Relaxed structures from a DFT study of Cu(P(CH3)3)Cp adsorbed on Al-terminated θ-CuAl2(001) precovered with 3.3 (Cp) per nm²

They can include metastable forms and reference structures, such as a clean host or a free molecule. Learned potentials proposed many of the starting structures, and made any amorphous part.

A slab (Al80C38Cu31H44P), relaxed in rev-vdW-DF2 with the first 60 atoms held:
194
Lattice="13.5152 0 0 0 13.5152 0 0 0 30" pbc="T T F"
Al 2.275 0.068 6
Al 5.474 0.428 6
Al 13.447 2.275 6
Al 3.131 2.635 6
Al 7.681 2.771 6
Al 10.88 3.131 6
Al 5.338 4.978 6
Al 8.537 5.338 6
Al 13.087 5.474 6
Al 2.771 5.834 6
Al 10.744 7.681 6
Al 0.428 8.041 6
Al 4.978 8.177 6
Al 8.177 8.537 6
Al 2.635 10.384 6
Al 5.834 10.744 6
Al 10.384 10.88 6
Al 0.068 11.24 6
Al 8.041 13.087 6
Al 11.24 13.447 6
Cu 0 0 7.218
Cu 9.461 1.352 7.218
Cu 5.406 2.703 7.218
Cu 1.352 4.055 7.218
Cu 10.812 5.406 7.218
Cu 6.758 6.758 7.218
Cu 2.703 8.109 7.218
Cu 12.164 9.461 7.218
Cu 8.109 10.812 7.218
Cu 4.055 12.164 7.218
Al 3.987 0.924 8.435
Al 7.186 1.284 8.435
Al 11.736 1.419 8.435
Al 1.419 1.779 8.435
Al 9.393 3.627 8.435
Al 12.591 3.987 8.435
Al 3.627 4.122 8.435
Al 6.826 4.482 8.435
Al 1.284 6.33 8.435
Al 4.482 6.69 8.435
Al 9.033 6.826 8.435
Al 12.232 7.186 8.435
Al 6.69 9.033 8.435
Al 9.889 9.393 8.435
Al 0.924 9.529 8.435
Al 4.122 9.889 8.435
Al 12.096 11.736 8.435
Al 1.779 12.096 8.435
Al 6.33 12.232 8.435
Al 9.529 12.591 8.435
Cu 0 0 9.653
Cu 9.461 1.352 9.653
Cu 5.406 2.703 9.653
Cu 1.352 4.055 9.653
Cu 10.812 5.406 9.653
Cu 6.758 6.758 9.653
Cu 2.703 8.109 9.653
Cu 12.164 9.461 9.653
Cu 8.109 10.812 9.653
Cu 4.055 12.164 9.653
Al 2.306 0.07 10.802
Al 13.441 2.253 10.844
Al 7.676 2.756 10.793
Al 5.317 4.957 10.769
Al 8.527 5.285 10.756
Al 13.101 5.443 10.819
Al 2.775 5.805 10.827
Al 0.443 8.004 10.783
Al 5.84 10.735 10.82
Al 10.434 10.935 10.814
Al 0.167 11.193 10.805
Al 3.14 2.616 10.851
Al 10.884 3.124 10.871
Al 10.702 7.672 10.906
Al 4.984 8.205 10.864
Al 8.157 8.543 10.932
Al 2.685 10.344 10.931
Al 7.989 13.128 10.876
Al 11.276 13.494 10.919
Al 5.461 0.439 10.95
Cu 6.742 6.728 12.044
Cu 9.479 1.417 12.126
Cu 1.368 4.016 12.111
Cu 12.22 9.389 12.109
Cu 8.125 10.824 12.13
Cu 4.076 12.162 12.061
Cu 0.032 13.45 12.143
Cu 5.357 2.692 12.178
Cu 10.8 5.355 12.157
Cu 2.73 8.048 12.151
Al 6.943 4.463 13.007
Al 4.513 6.484 12.996
Al 12.44 6.99 13.012
Al 9.64 12.58 13.007
Al 1.549 1.685 13.071
Al 12.601 3.837 13.086
Al 8.934 6.585 13.148
Al 9.97 9.515 13.143
Al 12.425 11.555 13.222
Al 1.909 12.158 13.214
Al 11.765 1.346 13.345
Al 7.332 1.676 13.295
Al 6.702 8.989 13.276
Al 4.151 9.881 13.262
Al 6.253 11.98 13.254
Al 4.085 0.827 13.428
Al 3.531 3.958 13.364
Al 1.509 6.124 13.38
Al 0.8 8.902 13.403
Al 9.558 3.643 13.544
C 10.633 12.604 14.823
C 8.833 7.693 14.851
C 2.054 11.045 14.952
C 6.202 13.056 14.975
C 11.173 0.488 15.146
C 7.193 0.724 15.106
C 7.464 8.301 15.143
C 9.796 8.858 15.102
C 1.121 9.838 15.202
C 3.448 10.419 15.158
C 11.831 11.693 15.162
C 4.849 0.239 15.27
H 8.22 0.416 15.357
H 6.672 7.597 15.44
H 10.819 8.572 15.397
H 10.409 1.192 15.49
C 3.152 4.244 15.516
H 11.575 10.675 15.482
H 4.232 11.11 15.495
H 9.778 12.344 15.485
C 2.391 5.495 15.556
H 2.847 6.485 15.601
H 9.051 6.886 15.579
H 0.12 10.083 15.575
H 9.143 2.509 15.696
C 9.578 3.518 15.681
H 4.223 4.21 15.748
H 4.061 13.091 15.662
H 1.882 11.805 15.75
H 6.428 12.339 15.798
H 11.761 3.031 15.944
C 2.241 3.216 15.928
H 2.488 2.162 16.041
C 1.076 5.176 15.957
C 3.224 9.249 16.021
C 7.732 9.452 16.002
C 9.06 9.772 15.984
C 12.297 0.27 16.07
C 6.541 1.634 16.079
C 0.985 3.778 16.148
H 0.261 5.888 16.088
C 1.905 8.924 16.055
C 12.669 12.48 16.077
C 5.217 1.356 16.165
C 10.938 3.696 16.184
H 7.724 4.716 16.216
C 8.799 4.572 16.332
H 0.091 3.234 16.439
H 4.028 8.703 16.521
H 6.968 10.012 16.546
H 9.497 10.609 16.531
H 12.784 1.061 16.643
H 7.051 2.445 16.601
H 1.471 8.075 16.586
H 13.498 12.068 16.653
H 4.51 1.905 16.788
C 10.982 4.817 16.982
H 9.313 0.07 17.141
C 9.649 5.348 17.092
H 11.866 5.231 17.467
H 9.368 6.221 17.68
C 9.094 12.976 18.012
H 6.853 13.036 18.123
C 7.799 12.7 18.544
H 11.144 12.403 18.718
C 10.067 12.376 18.867
H 8.014 3.579 18.974
H 10.824 3.244 19.371
C 7.971 11.936 19.736
C 9.372 11.736 19.936
Cu 8.943 0.379 20
C 7.85 3.513 20.059
H 6.831 3.145 20.239
H 7.175 11.551 20.369
C 10.65 3.2 20.456
H 7.963 4.517 20.498
H 9.826 11.168 20.745
P 9.063 2.335 20.771
H 11.472 2.638 20.92
H 10.632 4.225 20.858
C 8.835 2.583 22.576
H 8.917 3.647 22.845
H 7.846 2.208 22.873
H 9.596 2.01 23.122

A slab (Al80C38Cu31H44P), relaxed in rev-vdW-DF2 with the first 60 atoms held:
194
Lattice="13.5152 0 0 0 13.5152 0 0 0 30" pbc="T T F"
Al 2.275 0.068 6
Al 5.474 0.428 6
Al 13.447 2.275 6
Al 3.131 2.635 6
Al 7.681 2.771 6
Al 10.88 3.131 6
Al 5.338 4.978 6
Al 8.537 5.338 6
Al 13.087 5.474 6
Al 2.771 5.834 6
Al 10.744 7.681 6
Al 0.428 8.041 6
Al 4.978 8.177 6
Al 8.177 8.537 6
Al 2.635 10.384 6
Al 5.834 10.744 6
Al 10.384 10.88 6
Al 0.068 11.24 6
Al 8.041 13.087 6
Al 11.24 13.447 6
Cu 0 0 7.218
Cu 9.461 1.352 7.218
Cu 5.406 2.703 7.218
Cu 1.352 4.055 7.218
Cu 10.812 5.406 7.218
Cu 6.758 6.758 7.218
Cu 2.703 8.109 7.218
Cu 12.164 9.461 7.218
Cu 8.109 10.812 7.218
Cu 4.055 12.164 7.218
Al 3.987 0.924 8.435
Al 7.186 1.284 8.435
Al 11.736 1.419 8.435
Al 1.419 1.779 8.435
Al 9.393 3.627 8.435
Al 12.591 3.987 8.435
Al 3.627 4.122 8.435
Al 6.826 4.482 8.435
Al 1.284 6.33 8.435
Al 4.482 6.69 8.435
Al 9.033 6.826 8.435
Al 12.232 7.186 8.435
Al 6.69 9.033 8.435
Al 9.889 9.393 8.435
Al 0.924 9.529 8.435
Al 4.122 9.889 8.435
Al 12.096 11.736 8.435
Al 1.779 12.096 8.435
Al 6.33 12.232 8.435
Al 9.529 12.591 8.435
Cu 0 0 9.653
Cu 9.461 1.352 9.653
Cu 5.406 2.703 9.653
Cu 1.352 4.055 9.653
Cu 10.812 5.406 9.653
Cu 6.758 6.758 9.653
Cu 2.703 8.109 9.653
Cu 12.164 9.461 9.653
Cu 8.109 10.812 9.653
Cu 4.055 12.164 9.653
Al 2.304 0.078 10.793
Al 13.452 2.25 10.822
Al 7.664 2.772 10.778
Al 10.907 3.099 10.831
Al 5.328 4.973 10.761
Al 8.54 5.302 10.839
Al 13.109 5.453 10.843
Al 2.784 5.817 10.84
Al 10.694 7.666 10.767
Al 0.439 8.002 10.768
Al 5.831 10.739 10.813
Al 0.15 11.198 10.841
Al 5.458 0.428 10.941
Al 3.132 2.623 10.851
Al 5.001 8.212 10.879
Al 8.127 8.551 10.874
Al 2.683 10.339 10.946
Al 10.409 10.923 10.891
Al 7.978 13.11 10.866
Al 11.248 13.48 10.954
Cu 9.439 1.409 12.099
Cu 1.369 4.036 12.119
Cu 10.84 5.33 12.107
Cu 12.187 9.41 12.089
Cu 4.078 12.145 12.074
Cu 0.007 13.479 12.143
Cu 5.328 2.668 12.156
Cu 6.837 6.791 12.156
Cu 2.749 8.058 12.172
Cu 8.116 10.789 12.15
Al 6.832 4.465 13
Al 4.55 6.503 13
Al 12.311 7.064 13.031
Al 9.874 9.134 12.984
Al 1.526 1.706 13.065
Al 12.589 3.768 13.055
Al 9.453 12.63 13.095
Al 12.294 11.617 13.19
Al 1.879 12.192 13.177
Al 7.314 1.736 13.318
Al 9.482 3.637 13.311
Al 1.402 6.175 13.333
Al 9.124 6.618 13.28
Al 0.768 8.935 13.34
Al 6.247 11.96 13.288
Al 4.058 0.824 13.405
Al 11.689 1.312 13.397
Al 3.54 3.99 13.36
Al 4.157 9.88 13.351
Al 6.833 9.017 13.493
C 1.935 11.109 14.915
C 10.349 12.683 14.913
C 6.189 13.116 14.975
C 7.148 0.808 15.139
C 0.939 9.955 15.113
C 11.548 11.731 15.112
C 10.99 0.545 15.201
C 3.28 10.431 15.22
C 4.815 0.246 15.257
H 7.903 7.662 15.329
H 8.17 0.532 15.435
H 13.43 10.22 15.39
H 11.283 10.692 15.367
H 10.278 1.311 15.544
C 9.464 3.986 15.485
C 3.204 4.193 15.522
C 7.408 8.618 15.508
C 8.91 5.332 15.574
C 2.597 5.511 15.595
H 7.842 5.555 15.579
H 3.132 6.46 15.588
H 4.089 11.078 15.584
H 4.043 13.069 15.628
H 8.862 3.101 15.712
H 9.188 10.001 15.748
H 1.74 11.886 15.693
H 9.581 12.456 15.689
H 4.259 4.025 15.764
H 6.417 12.387 15.783
C 2.158 3.26 15.865
C 10.84 4.101 15.883
C 1.235 5.346 15.884
H 2.284 2.183 15.965
H 11.515 3.256 15.99
C 0.968 3.954 16.039
H 0.529 6.158 16.04
C 9.949 6.2 15.953
C 1.613 9.013 16.009
C 8.168 9.743 16.034
C 12.097 0.24 16.128
C 6.439 1.702 16.086
C 11.137 5.44 16.114
H 5.383 7.855 16.124
C 2.945 9.286 16.067
C 12.417 12.436 16.079
C 5.125 1.375 16.154
H 9.855 7.266 16.155
C 6.144 8.627 16.233
H 0.002 3.513 16.267
H 12.097 5.846 16.417
H 1.106 8.21 16.539
H 6.904 2.544 16.605
H 11.915 8.359 16.552
H 13.223 11.964 16.64
H 12.623 0.987 16.727
H 3.661 8.722 16.658
H 4.383 1.895 16.76
C 7.376 10.419 16.938
C 6.118 9.734 17.056
H 7.652 11.324 17.479
C 12.056 8.587 17.609
H 5.291 10.052 17.69
H 7.652 6.839 17.897
H 10.818 10.443 17.885
H 9.531 4.621 18.346
H 13.458 6.968 18.316
C 11.481 9.692 18.307
C 12.874 7.861 18.529
C 7.56 6.928 18.988
Cu 10.791 7.802 19.218
H 7.268 7.964 19.207
H 6.778 6.24 19.347
C 9.372 4.768 19.423
H 8.481 4.205 19.744
C 11.943 9.647 19.655
P 9.175 6.561 19.767
C 12.804 8.52 19.792
H 10.255 4.387 19.955
H 11.692 10.359 20.438
H 13.326 8.218 20.697
C 8.745 6.561 21.553
H 7.904 5.883 21.759
H 8.473 7.581 21.858
H 9.618 6.248 22.14

A slab (Al80C38Cu31H44P), relaxed in rev-vdW-DF2 with the first 60 atoms held:
194
Lattice="13.5152 0 0 0 13.5152 0 0 0 30" pbc="T T F"
Al 2.275 0.068 6
Al 5.474 0.428 6
Al 13.447 2.275 6
Al 3.131 2.635 6
Al 7.681 2.771 6
Al 10.88 3.131 6
Al 5.338 4.978 6
Al 8.537 5.338 6
Al 13.087 5.474 6
Al 2.771 5.834 6
Al 10.744 7.681 6
Al 0.428 8.041 6
Al 4.978 8.177 6
Al 8.177 8.537 6
Al 2.635 10.384 6
Al 5.834 10.744 6
Al 10.384 10.88 6
Al 0.068 11.24 6
Al 8.041 13.087 6
Al 11.24 13.447 6
Cu 0 0 7.218
Cu 9.461 1.352 7.218
Cu 5.406 2.703 7.218
Cu 1.352 4.055 7.218
Cu 10.812 5.406 7.218
Cu 6.758 6.758 7.218
Cu 2.703 8.109 7.218
Cu 12.164 9.461 7.218
Cu 8.109 10.812 7.218
Cu 4.055 12.164 7.218
Al 3.987 0.924 8.435
Al 7.186 1.284 8.435
Al 11.736 1.419 8.435
Al 1.419 1.779 8.435
Al 9.393 3.627 8.435
Al 12.591 3.987 8.435
Al 3.627 4.122 8.435
Al 6.826 4.482 8.435
Al 1.284 6.33 8.435
Al 4.482 6.69 8.435
Al 9.033 6.826 8.435
Al 12.232 7.186 8.435
Al 6.69 9.033 8.435
Al 9.889 9.393 8.435
Al 0.924 9.529 8.435
Al 4.122 9.889 8.435
Al 12.096 11.736 8.435
Al 1.779 12.096 8.435
Al 6.33 12.232 8.435
Al 9.529 12.591 8.435
Cu 0 0 9.653
Cu 9.461 1.352 9.653
Cu 5.406 2.703 9.653
Cu 1.352 4.055 9.653
Cu 10.812 5.406 9.653
Cu 6.758 6.758 9.653
Cu 2.703 8.109 9.653
Cu 12.164 9.461 9.653
Cu 8.109 10.812 9.653
Cu 4.055 12.164 9.653
Al 13.104 5.481 10.746
Al 5.48 0.402 10.762
Al 13.461 2.262 10.804
Al 7.675 2.799 10.831
Al 10.899 3.104 10.792
Al 5.264 4.975 10.753
Al 8.528 5.341 10.817
Al 0.445 8.033 10.786
Al 0.139 11.202 10.802
Al 8.016 13.065 10.759
Al 2.307 0.104 10.867
Al 2.712 5.822 10.872
Al 10.679 7.687 10.892
Al 4.967 8.188 10.902
Al 5.844 10.73 10.901
Al 10.38 10.902 10.895
Al 11.228 13.443 10.932
Al 3.12 2.637 10.954
Al 8.099 8.535 10.989
Al 2.724 10.315 10.954
Cu 13.505 0.016 12.138
Cu 9.416 1.367 12.068
Cu 5.384 2.663 12.1
Cu 1.331 4.05 12.125
Cu 10.783 5.392 12.117
Cu 6.702 6.724 12.094
Cu 12.195 9.415 12.093
Cu 4.106 12.114 12.131
Cu 2.692 8.045 12.194
Cu 8.059 10.777 12.169
Al 7.103 1.07 12.973
Al 12.502 3.839 12.973
Al 4.436 6.415 13.03
Al 12.492 6.948 12.955
Al 1.734 11.98 12.983
Al 6.745 4.43 13.088
Al 12.198 11.672 13.116
Al 9.418 3.559 13.182
Al 9.921 9.388 13.152
Al 9.167 12.674 13.217
Al 4.212 0.752 13.252
Al 8.822 6.31 13.338
Al 11.59 1.31 13.382
Al 0.921 1.916 13.43
Al 0.721 8.892 13.434
Al 4.122 9.809 13.416
Al 3.544 3.849 13.457
Al 6.762 8.926 13.506
Al 1.583 6.074 13.579
Al 6.24 12 13.567
C 1.735 11.069 14.782
C 10.213 12.715 14.93
C 8.912 7.447 14.963
C 10.01 8.528 15.036
C 11.475 11.831 15.042
C 3.17 2.707 15.112
H 11.042 8.144 15.131
C 10.805 0.597 15.182
C 3.901 1.369 15.212
Cu 8.114 4.251 15.21
C 0.822 9.913 15.223
C 3.121 10.559 15.166
C 1.716 2.287 15.336
H 6.064 5.889 15.284
C 7.648 8.266 15.318
H 11.274 10.786 15.301
H 5.674 3.222 15.38
H 2.027 7.342 15.431
H 13.289 10.158 15.429
H 3.864 11.344 15.361
H 7.612 11.403 15.395
H 1.508 11.955 15.421
H 4.961 1.394 15.508
H 10.061 1.357 15.466
C 1.819 6.273 15.624
C 6.662 11.92 15.625
H 11.523 3.01 15.66
H 1.043 3.084 15.692
H 6.81 7.666 15.697
H 11.696 4.769 15.81
H 9.079 6.748 15.814
H 9.535 12.456 15.776
C 3.05 0.522 16.045
H 7.472 0.515 15.973
H 3.475 3.345 15.966
C 12.325 12.56 16.008
C 11.92 0.339 16.109
C 1.8 1.056 16.133
C 6.381 5.239 16.102
H 13.113 6.397 16.085
C 6.11 3.821 16.173
H 3.945 5.735 16.232
C 9.53 9.373 16.155
C 11.407 3.855 16.348
C 8.191 9.218 16.31
C 1.564 9.27 16.311
C 2.883 9.616 16.257
H 5.518 10.109 16.35
C 6.853 13.205 16.331
C 2.88 5.681 16.449
C 0.58 6.023 16.376
C 5.807 11.141 16.532
H 13.181 12.125 16.524
H 3.381 13.103 16.5
H 0.964 0.603 16.66
H 12.399 1.105 16.721
H 10.148 10.041 16.756
P 9.677 4.024 16.905
H 3.655 9.207 16.912
H 1.126 8.565 17.018
H 7.598 9.733 17.063
H 12.087 3.724 17.202
C 6.618 5.689 17.432
H 9.348 1.658 17.466
C 6.195 3.441 17.529
C 0.887 5.3 17.502
C 6.143 13.177 17.502
C 2.315 5.097 17.553
H 10.162 6.33 17.561
C 5.486 11.896 17.625
H 6.842 6.714 17.725
H 6.034 2.437 17.91
C 9.473 2.59 18.033
C 9.905 5.405 18.098
H 6.076 0.461 18.238
H 2.853 4.565 18.337
C 6.493 4.589 18.294
H 0.183 4.953 18.258
H 4.845 11.593 18.453
H 8.573 2.748 18.639
H 10.355 2.5 18.686
H 8.981 5.573 18.659
H 10.726 5.152 18.787
H 6.625 4.613 19.376

A slab (Al80C38Cu31H44P), relaxed in rev-vdW-DF2 with the first 60 atoms held:
194
Lattice="13.5152 0 0 0 13.5152 0 0 0 30" pbc="T T F"
Al 2.275 0.068 6
Al 5.474 0.428 6
Al 13.447 2.275 6
Al 3.131 2.635 6
Al 7.681 2.771 6
Al 10.88 3.131 6
Al 5.338 4.978 6
Al 8.537 5.338 6
Al 13.087 5.474 6
Al 2.771 5.834 6
Al 10.744 7.681 6
Al 0.428 8.041 6
Al 4.978 8.177 6
Al 8.177 8.537 6
Al 2.635 10.384 6
Al 5.834 10.744 6
Al 10.384 10.88 6
Al 0.068 11.24 6
Al 8.041 13.087 6
Al 11.24 13.447 6
Cu 0 0 7.218
Cu 9.461 1.352 7.218
Cu 5.406 2.703 7.218
Cu 1.352 4.055 7.218
Cu 10.812 5.406 7.218
Cu 6.758 6.758 7.218
Cu 2.703 8.109 7.218
Cu 12.164 9.461 7.218
Cu 8.109 10.812 7.218
Cu 4.055 12.164 7.218
Al 3.987 0.924 8.435
Al 7.186 1.284 8.435
Al 11.736 1.419 8.435
Al 1.419 1.779 8.435
Al 9.393 3.627 8.435
Al 12.591 3.987 8.435
Al 3.627 4.122 8.435
Al 6.826 4.482 8.435
Al 1.284 6.33 8.435
Al 4.482 6.69 8.435
Al 9.033 6.826 8.435
Al 12.232 7.186 8.435
Al 6.69 9.033 8.435
Al 9.889 9.393 8.435
Al 0.924 9.529 8.435
Al 4.122 9.889 8.435
Al 12.096 11.736 8.435
Al 1.779 12.096 8.435
Al 6.33 12.232 8.435
Al 9.529 12.591 8.435
Cu 0 0 9.653
Cu 9.461 1.352 9.653
Cu 5.406 2.703 9.653
Cu 1.352 4.055 9.653
Cu 10.812 5.406 9.653
Cu 6.758 6.758 9.653
Cu 2.703 8.109 9.653
Cu 12.164 9.461 9.653
Cu 8.109 10.812 9.653
Cu 4.055 12.164 9.653
Al 2.303 0.076 10.792
Al 13.453 2.253 10.824
Al 7.665 2.781 10.775
Al 10.911 3.102 10.826
Al 5.333 4.976 10.775
Al 13.109 5.457 10.844
Al 2.79 5.818 10.845
Al 10.69 7.667 10.763
Al 0.435 8.004 10.762
Al 5.831 10.735 10.829
Al 0.152 11.198 10.84
Al 5.458 0.429 10.944
Al 3.135 2.625 10.856
Al 8.549 5.313 10.859
Al 4.997 8.203 10.864
Al 8.117 8.552 10.888
Al 2.682 10.344 10.946
Al 10.395 10.909 10.905
Al 7.976 13.104 10.864
Al 11.246 13.473 10.95
Cu 9.434 1.408 12.091
Cu 1.377 4.04 12.116
Cu 10.845 5.341 12.104
Cu 12.176 9.415 12.085
Cu 4.074 12.149 12.077
Cu 0.011 13.488 12.139
Cu 5.329 2.672 12.157
Cu 6.85 6.778 12.161
Cu 2.733 8.056 12.157
Cu 8.1 10.766 12.173
Al 6.831 4.461 13.011
Al 4.561 6.56 13.034
Al 12.294 7.084 13.043
Al 9.863 9.095 12.999
Al 1.532 1.714 13.067
Al 12.599 3.788 13.056
Al 9.446 12.624 13.091
Al 12.295 11.629 13.171
Al 1.89 12.241 13.218
Al 7.315 1.74 13.315
Al 9.503 3.632 13.3
Al 3.559 4.033 13.349
Al 1.379 6.187 13.319
Al 0.766 8.971 13.316
Al 4.135 9.87 13.331
Al 6.242 11.972 13.298
Al 4.065 0.83 13.411
Al 11.685 1.337 13.368
Al 9.12 6.561 13.368
Al 6.722 8.975 13.503
C 1.945 11.126 14.941
C 10.358 12.707 14.902
C 6.196 13.132 14.986
C 7.152 0.828 15.14
C 0.937 9.975 15.102
C 11.573 11.772 15.091
C 10.983 0.58 15.167
H 8.329 8.258 15.247
C 3.283 10.415 15.198
C 4.819 0.262 15.263
H 8.176 0.554 15.433
H 13.429 10.242 15.379
H 11.314 10.739 15.365
H 10.263 1.343 15.504
C 9.446 4.082 15.46
C 3.197 4.181 15.514
C 8.983 5.477 15.506
C 7.363 8.716 15.502
C 2.579 5.491 15.596
H 7.93 5.757 15.571
H 3.11 6.442 15.604
H 4.105 11.03 15.588
H 4.053 13.079 15.638
H 8.764 3.252 15.668
H 1.771 11.876 15.748
H 9.612 12.471 15.696
C 2.153 3.233 15.826
H 4.25 4.016 15.768
H 8.074 10.846 15.787
H 6.416 12.42 15.809
H 2.29 2.157 15.922
C 1.212 5.312 15.855
C 1.61 8.981 15.947
C 0.954 3.915 15.986
C 10.785 4.096 15.963
H 0.492 6.112 16.01
C 10.051 6.251 16.012
C 2.951 9.224 15.979
C 12.446 12.5 16.039
C 12.11 0.3 16.08
C 6.445 1.717 16.096
H 11.395 3.206 16.108
C 7.414 10.044 16.114
C 5.132 1.387 16.167
H 13.501 3.464 16.184
C 11.16 5.411 16.245
H 6.176 6.899 16.187
H 10.028 7.318 16.228
C 6.434 7.948 16.333
H 1.103 8.141 16.422
H 3.7 8.604 16.465
H 12.649 1.064 16.648
H 6.91 2.556 16.619
H 12.118 5.741 16.635
H 10.171 9.574 16.596
H 13.28 12.054 16.58
H 4.391 1.904 16.778
C 6.531 10.079 17.17
C 5.94 8.776 17.316
H 12.741 9.695 17.498
H 9.718 0.251 17.577
C 10.524 9.303 17.588
H 6.32 10.939 17.805
H 5.216 8.503 18.083
C 11.87 9.372 18.063
H 8.212 13.192 18.34
C 9.166 0.192 18.525
H 8.627 8.655 18.593
C 9.699 8.826 18.652
H 8.963 1.211 18.893
H 12.211 0.354 19.048
Cu 10.585 10.754 19.205
C 11.874 8.949 19.425
P 10.171 12.753 19.729
C 10.535 8.611 19.786
C 11.614 0.346 19.97
H 12.747 8.884 20.069
H 11.296 1.372 20.21
H 10.211 8.24 20.756
H 12.241 13.473 20.784
H 8.266 12.483 21.214
C 9.231 13.004 21.287
H 9.054 0.558 21.478
H 9.792 12.571 22.126

A slab (Al80C38Cu31H44P), relaxed in rev-vdW-DF2 with the first 60 atoms held:
194
Lattice="13.5152 0 0 0 13.5152 0 0 0 30" pbc="T T F"
Al 2.275 0.068 6
Al 5.474 0.428 6
Al 13.447 2.275 6
Al 3.131 2.635 6
Al 7.681 2.771 6
Al 10.88 3.131 6
Al 5.338 4.978 6
Al 8.537 5.338 6
Al 13.087 5.474 6
Al 2.771 5.834 6
Al 10.744 7.681 6
Al 0.428 8.041 6
Al 4.978 8.177 6
Al 8.177 8.537 6
Al 2.635 10.384 6
Al 5.834 10.744 6
Al 10.384 10.88 6
Al 0.068 11.24 6
Al 8.041 13.087 6
Al 11.24 13.447 6
Cu 0 0 7.218
Cu 9.461 1.352 7.218
Cu 5.406 2.703 7.218
Cu 1.352 4.055 7.218
Cu 10.812 5.406 7.218
Cu 6.758 6.758 7.218
Cu 2.703 8.109 7.218
Cu 12.164 9.461 7.218
Cu 8.109 10.812 7.218
Cu 4.055 12.164 7.218
Al 3.987 0.924 8.435
Al 7.186 1.284 8.435
Al 11.736 1.42 8.435
Al 1.42 1.779 8.435
Al 9.393 3.627 8.435
Al 12.592 3.987 8.435
Al 3.627 4.122 8.435
Al 6.826 4.482 8.435
Al 1.284 6.33 8.435
Al 4.482 6.69 8.435
Al 9.033 6.826 8.435
Al 12.232 7.186 8.435
Al 6.69 9.033 8.435
Al 9.888 9.393 8.435
Al 0.924 9.529 8.435
Al 4.122 9.888 8.435
Al 12.096 11.736 8.435
Al 1.779 12.096 8.435
Al 6.33 12.232 8.435
Al 9.529 12.592 8.435
Cu 0 0 9.653
Cu 9.461 1.352 9.653
Cu 5.406 2.703 9.653
Cu 1.352 4.055 9.653
Cu 10.812 5.406 9.653
Cu 6.758 6.758 9.653
Cu 2.703 8.109 9.653
Cu 12.164 9.461 9.653
Cu 8.109 10.812 9.653
Cu 4.055 12.164 9.653
Al 0.419 7.973 10.732
Al 2.31 0.102 10.792
Al 13.452 2.248 10.825
Al 7.671 2.788 10.771
Al 10.914 3.103 10.819
Al 5.339 4.971 10.767
Al 13.1 5.436 10.848
Al 2.801 5.805 10.831
Al 10.696 7.666 10.773
Al 5.01 8.184 10.833
Al 5.84 10.735 10.787
Al 0.109 11.2 10.838
Al 3.141 2.633 10.852
Al 8.549 5.318 10.862
Al 8.137 8.549 10.867
Al 2.634 10.346 10.871
Al 10.394 10.919 10.907
Al 7.972 13.111 10.86
Al 5.454 0.423 10.951
Al 11.251 13.477 10.961
Cu 9.447 1.418 12.093
Cu 1.37 4.029 12.103
Cu 10.843 5.341 12.108
Cu 12.173 9.417 12.101
Cu 4.056 12.132 12.079
Cu 5.337 2.674 12.153
Cu 6.845 6.795 12.175
Cu 2.743 8.056 12.158
Cu 8.1 10.776 12.163
Cu 0.017 13.471 12.164
Al 6.836 4.457 13.008
Al 4.545 6.486 12.997
Al 12.302 7.088 13.037
Al 9.851 9.103 12.986
Al 1.522 1.718 13.067
Al 12.59 3.776 13.057
Al 4.322 9.799 13.064
Al 1.833 11.986 13.054
Al 9.431 12.637 13.085
Al 1.352 6.191 13.248
Al 12.252 11.632 13.199
Al 7.314 1.712 13.299
Al 9.489 3.643 13.299
Al 0.795 9.024 13.251
Al 6.223 11.939 13.295
Al 4.037 0.833 13.382
Al 11.7 1.319 13.397
Al 3.531 3.99 13.362
Al 9.112 6.57 13.359
Al 6.845 8.986 13.552
C 10.302 12.716 14.906
C 6.15 13.101 14.973
C 7.129 0.777 15.116
C 1.773 11.16 15.145
C 11.49 11.75 15.124
C 4.787 0.266 15.238
C 10.961 0.574 15.18
C 0.811 10.059 15.287
H 8.147 0.49 15.412
H 8.344 8.206 15.356
H 13.251 10.18 15.392
H 11.182 10.721 15.383
H 10.247 1.355 15.489
C 3.168 4.137 15.522
C 9.387 4.204 15.51
C 9.015 5.625 15.484
C 3.052 10.591 15.497
H 1.488 12.174 15.462
C 2.54 5.441 15.608
H 7.979 5.959 15.58
H 3.073 6.391 15.6
C 7.401 8.724 15.569
H 3.99 11.136 15.582
H 4.001 13.117 15.628
H 8.652 3.414 15.68
C 1.523 8.91 15.69
H 9.546 12.514 15.7
C 2.132 3.18 15.834
H 4.222 3.98 15.773
C 2.897 9.235 15.781
H 6.358 12.393 15.804
H 2.279 2.106 15.933
C 1.178 5.25 15.868
H 1.072 7.953 15.938
C 0.928 3.853 15.997
C 10.707 4.138 16.031
H 0.441 6.037 16.003
C 10.132 6.342 15.998
H 3.708 8.558 16.034
H 8.251 10.783 15.985
C 5.123 1.396 16.128
C 6.444 1.693 16.056
H 6.026 6.988 16.081
H 10.178 7.422 16.145
C 12.324 12.454 16.13
C 12.024 0.261 16.156
H 11.251 3.216 16.225
H 13.476 3.394 16.19
C 7.513 10.021 16.234
C 11.168 5.439 16.282
C 6.353 8.006 16.296
H 6.945 2.491 16.607
H 4.395 1.924 16.744
H 12.143 5.704 16.68
H 13.096 11.982 16.738
H 12.527 1.002 16.783
H 6.321 4.7 17.164
C 6.558 10.092 17.224
C 5.846 8.844 17.265
H 9.227 0.9 17.379
H 6.379 10.943 17.882
H 5.029 8.617 17.951
C 5.888 4.801 18.17
H 8.844 5.893 18.249
H 5.116 4.029 18.293
H 5.432 5.798 18.266
C 9.052 0.959 18.45
H 7.007 0.062 18.672
C 7.888 0.499 19.137
H 7.687 6.943 19.127
H 10.963 1.858 19.218
C 8.276 6.014 19.181
C 9.971 1.459 19.421
P 7.202 4.55 19.433
Cu 8.137 2.661 19.463
H 8.992 6.077 20.012
C 8.089 0.714 20.532
C 9.374 1.308 20.708
H 5.845 5.998 20.884
C 6.301 4.999 20.97
H 5.517 4.255 21.165
H 7.389 0.462 21.325
H 9.825 1.585 21.658
H 7 4.99 21.816
